DFT results

PdLi6Si2 [#156] was studied in DFT-r2SCAN, where its ΔE_f equals -0.3 eV/atom. SnLa2S4 [#9] was studied in HSE06 with spin-orbit coupling, where its calculated band-gap energy equals 2.1 eV. Ag2IF·H2O [P21] was studied in r²SCAN+rVV10, where its density ρ equals 5.76 g/cc, its formation energy ΔE_cp relative to the most competing phases equals -9 meV per atom and its E_coh per atom equals 3.21 eV/atom. Within PBEsol, harmonic, GaAuHf [#216] (element: Au) is found to have a PBEsol frequency of the lowest zone-center optical mode (imaginary given as negative) of 157 cm⁻¹, a PBEsol wavenumber of the highest mode at q = 0 with no LO-TO correction of 175 cm⁻¹, a PBEsol frequency of the softest cell-doubling mode (negative values denote imaginary modes) of 64 cm⁻¹, a most negative imaginary-mode wavenumber calculated with the PBEsol functional (0 if none) of 0 cm⁻¹, a maximum phonon frequency (PBEsol) of 194 cm⁻¹ and a ⟨ω_ph⟩ from PBEsol of 137 cm⁻¹. Within rev-vdW-DF2, Y2Se3Br [#71] is found to have a V/N of 28 Å3/atom. ScHfAl3C4 [P63mc] was studied in r²SCAN, quasi-harmonic to first order, where its r²SCAN orientation-averaged coefficient of linear thermal expansion at 300 K equals 6.9 10⁻⁶/K, its average linear thermal expansion coefficient from 300 to 1000 K calculated with r2SCAN equals 8.4 10⁻⁶/K, its thermodynamic Gruneisen parameter γ_th at T = 300 K from the r2SCAN meta-GGA equals 1.52 and its thermal pressure coefficient αK_T at 300 K calculated with r²SCAN equals 3.77 MPa/K. Within the Bethe-Salpeter equation (on r²SCAN's bands), Na3PO2S2 [#8] (gap: G0W0) is found to have a BSE binding energy of the lowest singlet exciton of 1.614 eV, an E(first bright exciton) − E(S_1) of 0.000 meV, a total oscillator strength of the lowest bright exciton of 0.23 per nm³, an oscillator strength f of the lowest-energy bright exciton, maximized over light polarization of 0.7 per nm³ and a singlet–triplet energy gap ΔE_ST of 500.9 meV. Within r²SCAN+rVV10, Ga2Y4Te3 [#164] is found to have a flat-surface absorptance averaged over the solar spectrum of 54 % and a plasmonic quality factor −ε_1/ε_2 at 800 nm of 0.07.